Calculated properties

## hexagonal MoW2TaSe8 [P-6m2, hexagonal]
GFN1-xTB (tight binding) results
calculated band gap: 0.00 eV

## tetragonal SnMg2SiN4 [I-4, tetragonal]
GGA-PBEsol results
V/N: 12.2 Å³ per atom

## cubic AuCo3 [Pm-3m, cubic]
GGA-PBEsol results
bulk modulus K: 213 GPa

## Ta4SeTe, freestanding sheet, uniaxial strain εyy = +0.75%, y in-plane and ⊥ shortest lattice vector
GGA-PBE results
work function Φ: 3.79 eV

## monoclinic In4Te2SeS [Cm, monoclinic], -1.5% equibiaxial strain in (100)
GGA-PBE results
a-axis lattice constant: 11.87 Å
length of lattice vector b: 6.871 Å
cell length c: 8.226 Å
theoretical density: 5.597 g/cm^3
average nearest-neighbour interatomic distance: 2.802 Å
smallest first-neighbour distance of selenium: 2.656 Å

## RuCoSi2 [P21]
GGA-PBEsol results
net spin moment: 0.18 μB per atom

## monoclinic Cd7SSe3Te3 [Cm, monoclinic]
r²SCAN results
V/N: 25.1 Å³ per atom

## trigonal BiAu14Eu3 [P3m1, trigonal]
PBE+U results
V/N: 21.4 Å³ per atom

## hexagonal FeMnAs [P-62m, hexagonal], +1.5% (10-10) biaxial strain, out-of-plane dimension fixed
GGA-PBE results
smallest first-neighbour distance of iron: 2.374 Å
distance from iron to the furthest atom in its first coordination sphere: 2.420 Å

## trigonal VSiC2 [P3m1, trigonal]
PET-MAD-S 1.6 (machine-learned potential) results
lowest zone-center optical phonon frequency (negative if imaginary): 138.9 cm⁻¹

## monoclinic V2TiHfO8 [Cm, monoclinic]
GGA-PBEsol results
maximum local spin moment: 0.651 μB

## rhombohedral Al2Cu3Pt3 [R-3m, rhombohedral]
r²SCAN results
electronic DOS in a window of about ±0.2 eV centered on the Fermi energy: 0.281 states/eV per atom